1. HfO2 (space group Pca21), F on O's site next to Y on Hf's site, charge +1, spin 1/2, on the O site with 3 Hf at a mean 2.10 Å, about C1 symmetry, nucleus: Hf with 7 O at 2.04 to 2.22 Å, 2.17 Å from the atom with the most spin: HSE06 (remark: the electron may be partly the host's own) net unpaired spin inside the atomic Voronoi polyhedron -0.018 electrons, spin-up minus spin-down s occupation in the atom's PAW sphere -0.001 electrons, l = 1 component of the spin population in the atom's PAW sphere -0.001 electrons, d contribution to the site's PAW-sphere spin magnetisation -0.018 electrons
2. the reaction Rh(CH2CHCHCH2)(Cp)* → Rh(Cp)* + CH2CHCHCH2* on Rh(111) precovered with 12.7 H per nm², 1.57 nm² cell: r²SCAN+rVV10//rev-vdW-DF2 (remark: the same calculation in rev-vdW-DF2 missed its lab check on clean surfaces' barriers; an adsorbate's ring lies on the surface, and has nearly left its metal; an adsorbed state may be short-lived; no saddle was found on the path; the slab's lower magnetic state isn't used) activation energy along the proposed path, from the adsorbed reactant 1.81 eV